Simulation summary

Task: estimate the rev-vdW-DF2//r2SCAN+rVV10 result for the etch step (*Ge)2(*SiH)GeH + Br(g) → (*Ge)2(*SiH)Ge• + HBr(g) (Br• taking H) on hydrogen-passivated Si0.5Ge0.5(100)-2×1 surface with a single H bonded to every dimer atom (supercell cross-section 1.22 nm²) (remark: r2SCAN+rVV10 missed its lab check on barriers; no saddle was found; one random arrangement of the alloy; semilocal DFT tends to lower or remove radicals' barriers).
Answer: overall energy barrier (largest increase from any state to a subsequent one, including desorption) 0.30 eV

Q: What does optB88-vdW//rev-vdW-DF2 give for HCN on a NiSi(010) surface terminated by both Ni and Si atoms (indexed with b < a < c) (remark: the same calculation in rev-vdW-DF2 missed its lab check on binding energies)?
A: The harmonic Gibbs free energy of adsorption at 10 Pa and 200 °C is -0.50 eV, the harmonic Gibbs free energy of adsorption at 10 Pa and 300 °C is -0.25 eV and the harmonic Gibbs free energy of adsorption at 10 Pa and 400 °C is 0.00 eV.

Q: What does RPBE-D3//r2SCAN+rVV10 give for Cl2 on clean β-Ga2O3(010) (coverage 0.73 per nm², reacted: split into Cl (on O) and Cl (on Ga), 1 Cl-Cl bond opened) (remark: not checked against measurements; the surface is metastable, as it has a lower form; other products may be lower)?
A: The energy of reactive adsorption from the gas phase, negative for exothermic adsorption is -1.42 eV.

Task: estimate the LAK on r2SCAN geometries result for an In atom (bonded to 6 O; 3.66 Å from the defect) at an O vacancy (charge +2; the missing O was bonded to 1 In and 3 Zn; nearest metals Zn at 2.0 Å, Zn at 2.2 Å, In at 2.4 Å, Zn at 2.7 Å and Zn at 3.3 Å) in a-In-Zn-O (cation ratio In:Zn = 1:2) (remark: such values missed their lab check, which had only other elements; a learned potential made the glass; includes a lasting rearrangement of the glass).
Answer: ¹¹⁵In quadrupolar coupling constant C_Q 143 MHz